Computed values

| Crystal | System | Method | Remark | Result |
|---|---|---|---|---|
| amorphous Si₃N₄ film surface with NH₂ and NH site densities of 4.3 and 4.3 nm⁻², respectively | reaction N-H* + Hf(NMe2)4 → N-Hf(NMe2)3* + HNMe2 (Hf(NMe2)4 = tetrakis(dimethylamido)hafnium) at a full inhibitor layer of CF3COOH (bound by CF3COOH + NH2* → C2O2F3* + NH3; 3.4 per nm²), 1.16 nm² supercell | rev-vdW-DF2//r2SCAN+rVV10 | not checked against measurements; its edge-sharing tetrahedra may be unusually reactive; one patch of a glass that a learned potential made; the slab has a lower form | transition-state energy relative to the separated reactants 0.92 eV; transition-state energy relative to the adsorbed state 1.54 eV; transition-state destabilization by the inhibitor (positive if raised), inhibited minus uninhibited surface at their respective best sites 1.55 eV; ΔE_rxn (separated reactants → adsorbed products) 0.92 eV; reaction energy between isolated reactants and isolated products -0.11 eV |
| reaction Hf(N(CH3)2)2N* → Hf(N(CH3)2)2* + N* on Hf/N-terminated HfN(100) | - | rev-vdW-DF2 | this method puts whole depositions too far uphill; the program warned about an electronic state | reaction energy E_rxn, non-interacting separate adsorbates 2.59 eV |